{"compound": "La8Ir3", "space_group": "R-3", "system": "(0001)-oriented surface, film 12.2 angstroms in thickness", "method": "PBEsol", "work function [eV]": 2.60}
{"compound": "TeSe2", "system": "tantalum at the tellurium position (TaTe) in a sheet, on 1 of 16 sublattice sites", "method": "PBEsol", "remark": "doubtful", "work function [eV]": 4.74}